First-principles data

Task: estimate the r²SCAN result for VNbC (#62).
Answer: lattice constant a 10.59 Å, lattice constant b 2.978 Å, lattice parameter c 4.761 Å, density ρ 6.893 g cm⁻³, average nearest-neighbor distance 2.073 Å and minimum nearest-neighbour distance 2.029 Å

Task: estimate the HSE06 result for a Cl-for-S substitution (ClS) (site 1 of 3) in lithium thiophosphate (Li$_3$PS$_4$) (#31) (1 in every 16 substituted).
Answer: lattice constant a 7.686 Å, lattice constant b 6.755 Å, lattice parameter c 6.175 Å and atomic volume change ΔΩ/Ω$_0$ 1.880 %

Task: estimate the PBEsol result for a (100)-oriented film of SnInZn$_2$Ba (thickness t ≈ 9 Å (ordered-cell indices)).
Answer: lattice constant a 4.650 Å, lattice constant b 11.32 Å, average nearest-neighbor distance 2.862 Å and distance between the outermost atomic planes 7.248 Å

Task: estimate the r²SCAN result for V$_2$Nb$_3$HfN$_6$ (#156).
Answer: lattice constant a 2.937 Å and lattice parameter c 16.27 Å

Q: What does r²SCAN give for Ga$_2$GeS (#122)?
A: The lattice constant a is 5.583 Å, the lattice parameter c is 11.33 Å, the density ρ is 4.592 g cm⁻³, the average nearest-neighbor distance is 2.420 Å and the minimum nearest-neighbour distance is 2.410 Å.

Task: estimate the PBEsol result for a Pb-for-As substitution (PbAs) (5-fold site) in Pd$_4$La$_2$As$_3$Te (#21) (1 in every 9 substituted).
Answer: lattice constant a 6.498 Å, lattice constant b 6.407 Å, lattice parameter c 9.846 Å, mean distance between the dopant and its 5 nearest neighbours 2.782 Å and atomic volume change ΔΩ/Ω$_0$ 1.962 %

Q: What does r²SCAN give for a Cd-for-In substitution (CdIn) in RhInNa$_2$O$_4$ (#10) (1 in every 4 substituted)?
A: The lattice constant a is 5.499 Å, the lattice constant b is 3.178 Å, the lattice parameter c is 5.626 Å, the mean distance between the dopant and its 6 nearest neighbours is 2.281 Å and the atomic volume change ΔΩ/Ω$_0$ is 0.508 %.

Task: estimate the PBEsol result for a P-for-O substitution (PO) (4-fold site) in orthorhombic calcium zirconate (1 in every 24 substituted).
Answer: lattice constant a 5.716 Å, lattice constant b 8.279 Å, lattice parameter c 5.592 Å, mean distance between the dopant and its 4 nearest neighbours 2.601 Å and atomic volume change ΔΩ/Ω$_0$ 3.726 %

Q: What does r²SCAN+D3(BJ) give for P substituting for Se (site 7 of 8) in HfZrSn2Se8 (P3m1) (1 in 32)?
A: The lattice constant a is 3.796 Å, the lattice parameter c is 24.53 Å, the mean distance between the dopant and its 3 nearest neighbours is 2.550 Å and the atomic volume change ΔΩ/Ω$_0$ is -1.298 %.

Task: estimate the PBEsol result for a (110) film of SrLa2 (about 8 Å thick).
Answer: lattice constant a 5.283 Å, lattice constant b 16.71 Å, average nearest-neighbor distance 3.525 Å and distance between the outermost atomic planes 6.057 Å

Q: What does r²SCAN give for an Al-for-Si substitution (AlSi) (next to 5 Ni and 4 Pt) in Ni$_3$PtSi$_2$ (#99) (1 in every 8 substituted)?
A: The lattice constant a is 3.477 Å, the lattice parameter c is 5.990 Å, the mean distance between the dopant and its 9 nearest neighbours is 2.473 Å and the atomic volume change ΔΩ/Ω$_0$ is 0.525 %.

Task: estimate the r²SCAN result for VGa$_4$O$_8$ (#12).
Answer: lattice constant a 12.23 Å, lattice constant b 3.027 Å and lattice parameter c 9.443 Å